{"compound": "AuGeSe", "space_group": "Pca21, No. 29", "method": "DFT (r2SCAN)", "average imaginary part of the interband relative permittivity (800–2500 nm)": 21}
{"compound": "Pd4Au", "space_group": "Immm", "method": "DFT (r2SCAN)", "average imaginary part of the interband relative permittivity (800–2500 nm)": 45}
{"compound": "Ca2TiRh5Si2", "space_group": "P4/mbm, No. 127", "method": "DFT (r2SCAN)", "average imaginary part of the interband relative permittivity (800–2500 nm)": 26}
{"compound": "Y3GaSi3", "space_group": "Imm2", "method": "DFT (r2SCAN)", "average imaginary part of the interband relative permittivity (800–2500 nm)": 25}
{"compound": "LaSb2", "space_group": "Cmce, No. 64", "method": "r2SCAN+rVV10", "average imaginary part of the interband relative permittivity (800–2500 nm)": 19}
{"compound": "Hf5Al11", "space_group": "P4mm, No. 99", "method": "DFT (r2SCAN)", "average imaginary part of the interband relative permittivity (800–2500 nm)": 40}
{"compound": "RhPtGe2", "space_group": "Pmc21", "method": "DFT (r2SCAN)", "average imaginary part of the interband relative permittivity (800–2500 nm)": 14}
{"compound": "LaNbIr2Al", "space_group": "I-4m2, No. 119", "method": "DFT (r2SCAN)", "average imaginary part of the interband relative permittivity (800–2500 nm)": 33}
{"compound": "BaNiSi2", "space_group": "Pmmn, No. 59", "method": "DFT (r2SCAN)", "average imaginary part of the interband relative permittivity (800–2500 nm)": 13}
{"compound": "ErPdSn", "space_group": "Pnma", "method": "DFT (r2SCAN)", "average imaginary part of the interband relative permittivity (800–2500 nm)": 19}
{"compound": "Au8InAl2", "space_group": "C2/m, No. 12", "method": "DFT (r2SCAN)", "average imaginary part of the interband relative permittivity (800–2500 nm)": 50}
{"compound": "W4Mo3Cr", "space_group": "P4/mmm, No. 123", "method": "DFT (r2SCAN)", "average imaginary part of the interband relative permittivity (800–2500 nm)": 57}